DFT results

compound  system  method  remark  result
amorphous ternary oxide containing indium and gallium in a mole ratio of 1 to 5  O atom (bonded to 3 Ga; 2.38 Å from the defect) at an O vacancy with one H 4.1 Å away (charge +1; as H on metal; the missing O was bonded to 3 Ga; the metals nearest to the vacant site are Ga at 2.2 Å, Ga at 2.6 Å, Ga at 2.9 Å, Ga at 3.1 Å and Ga at 3.1 Å)  r2SCAN  such values missed their lab check; a learned potential made the glass  nuclear quadrupole coupling constant C_Q of ¹⁷O 5.49 MHz; η (EFG) 0.37
bare α-Al2O3(0001)  C atom (bonded to 3 H and N; C-N 1.49 Å; one of 2 alike) of intact adsorbed Ta(NMe2)5, coverage 0.73 per nm²  r²SCAN+rVV10  partly dissociated, with a bond stretched by over 18%; at best metastable, as a reacted form is lower  min. C-H bond distance 1.09 Å; largest bonded C–H distance 1.10 Å; z coordinate relative to the highest non-hydrogen atom of the slab without adsorbate 2.7 Å
one Si atom on free-standing graphene with a six-atom hole (one ring)  where it lands  rev-vdW-DF2 on r²SCAN+rVV10 geometries  the spin state depends on the k-mesh  total spin moment M<sub>s</sub> 0.00 Bohr magnetons; largest absolute site moment pointing against the main moment, in its PAW sphere 0.52 Bohr magnetons; maximum atomic magnetic moment, absolute value integrated over the PAW sphere 0.52 Bohr magnetons
amorphous ternary oxide containing gallium and zinc in a mole ratio of 2 to 1  O atom (bonded to 2 Ga and 2 Zn; 2.41 Å from the defect) at an O vacancy holding two H (charge 0; as two H on metals; the missing O was bonded to 2 Ga and 2 Zn; nearest metals Ga at 2.2 Å, Ga at 2.4 Å, Zn at 2.5 Å, Zn at 2.6 Å and Ga at 3.6 Å)  r2SCAN  such values missed their lab check; a learned potential made the glass  nuclear quadrupole coupling constant C_Q of ¹⁷O 1.91 MHz; η (EFG) 0.78
hexagonal boron nitride  C<sub>N</sub>–Va<sub>B</sub> complex, q = -1, S = 1/2, approximately C1 symmetry, experimental lattice  HSE06  a lower, rearranged state exists  sum of B atomic spin populations 0.20 electrons; sum of C atomic spin populations 0.62 electrons; sum of N atomic spin populations 0.19 electrons
wurtzite zinc monoxide  migration of the sulfur interstitial, path: the lowest for long-range travel, charge 0  r2SCAN  a rival form or path lies close; not checked against measurements  migration barrier at a hydrostatic volumetric strain of -1.5% 0.796 eV; migration barrier at a hydrostatic volumetric strain of +1.5% 0.789 eV; migration energy at +2% biaxial strain in the (001) plane 0.720 eV; lowest migration barrier over all orientations with uniaxial stress along [100] giving -1% strain 0.778 eV; lowest migration barrier over all orientations with uniaxial stress along [100] giving +1% strain 0.775 eV
reaction Hf(N(CH3)2)2(NH2)(Cp)* + H* → Hf(N(CH3)2)(NH2)(Cp)* + HN(CH3)2* on Hf/N-terminated HfN(100)  -  harmonic transition-state theory on optB88-vdW//rev-vdW-DF2  the same calculation in rev-vdW-DF2 missed its lab check on barriers; a much lower path may exist  base-10 logarithm of the per-site forward rate constant in s⁻¹ at 200 °C and unit coverages -9.3; base-10 logarithm of the per-site forward rate constant in s⁻¹ at 300 °C and unit coverages -5.2; base-10 logarithm of the per-site forward rate constant in s⁻¹ at 400 °C and unit coverages -2.4; log10 of the site-normalized backward rate constant in s⁻¹ at unit coverages, 300 °C -2.3
SiO<sub>2</sub>(101) (α-cristobalite, 4.9 single silanols/nm²)  band of the Si-O stretch of OH bonded to Ru and Si (mixed with the C-C stretch of CH2 bonded to two C; 2 modes per cell) at the reacting site after the step Ru(chd)(CO)3 → Ru(chd)(CO)2* + CO (chd = 1,3-cyclohexadiene), simulation cell of 1.6 nm²  rev-vdW-DF2  not checked against measurements; the product may have lower forms  infrared intensity per cell for polarization perpendicular to the surface 150 km/mol